Task: estimate the LAK result for N<sub>i</sub><sup>0</sup> in AlMo<sub>4</sub>GeC<sub>2</sub> in P-6m2, No. 187 (32 atoms/cell).
Answer: density of states within about 0.4 eV of the Fermi level 0.505 states/eV per atom